DFT results

[r2SCAN meta-GGA] KRhTe2 (R3m, No. 160), substitutional Mn impurity at the Rh site, 1 out of 7: cell length a = 4.106 Å, c lattice constant = 23.53 Å, average distance from the dopant site to its 6 nearest neighbors = 2.826 Å, volumetric strain based on volume per atom = 1.229 %
[r2SCAN+rVV10] Sr4As2Te (I41/amd, No. 141), neutral As vacancy defect, cell size N_atoms = 28 (remark: doubtful): net spin magnetization integrated over the cell = 0.500 μ_B, largest atomic spin magnetic moment = 0.015 μ_B
[HSE06 hybrid DFT] Ba2Ag (P-3m1), (10-10) surface, 4.1 Å film: workfunction = 2.33 eV
[DFT-LDA] Zr4SnC2Sb (P-6m2, No. 187), (11-20) surface plane, t_film = 6.7 Å: average DOS within approximately ±0.2 eV of the Fermi level = 0.628 states/eV per atom
[HSE06 hybrid DFT] CdSbP (C2), (100) surface, 6.6 Å film: theoretical bandgap = 0.41 eV
[mBEEF] FeAl3 (P42/mnm, No. 136), substitutional Os impurity at the Fe site, 1 out of 8: energy of substitution = -0.49 eV
[r2SCAN meta-GGA] Pd3Au4AgSn8 (P-3m1, No. 164): cell length a = 4.219 Å, c lattice constant = 22.54 Å
[rMS-RPBEl] Ca2CoTeO6 (P21/c) (remark: doubtful: it includes the strain energy of another functional's geometry): E_f = -1.79 eV atom⁻¹
[r2SCAN meta-GGA] TeO3 (R-3c, No. 167), substitutional Si impurity at the Te site, 1 out of 8: cell length a = 4.909 Å, c lattice constant = 12.97 Å, average distance from the dopant site to its 6 nearest neighbors = 1.780 Å, volumetric strain based on volume per atom = -1.819 %
[DFT-LDA] SnPtS3Te (Cm): average DOS within approximately ±0.4 eV of the Fermi level = 0.167 states/eV per atom
[r2SCAN meta-GGA] AuCu2SiS4 (I-42m, No. 121), (1 0 0) surface plane, t_film = 10.7 Å: average DOS within approximately ±0.2 eV of the Fermi level = 0.616 states/eV per atom
[PET-OMAD-S (machine-learned potential)] Li2YLuS4 (I-4m2): volume = 19.3 A^3/atom
[DFT (PBEsol)] MnPt3Ni8 (P2/m, No. 10): average DOS within approximately ±0.4 eV of the Fermi level = 1.424 states/eV per atom, spin polarisation near the Fermi level = -30.79 %, largest atomic spin magnetic moment = 3.171 μ_B
[r2SCAN meta-GGA] Fe7Si (I4/mmm, No. 139), (1 0 0) surface plane, t_film = 5.9 Å: net magnetization = 2.22 μ_B/atom
[r2SCANh] Tl2MnBr2Cl4 (I4/mmm, No. 139): theoretical bandgap = 1.11 eV
[DFT (PBEsol)] Zr3S2Se4, ultrathin sheet: conduction band minimum below the vacuum level = 5.24 eV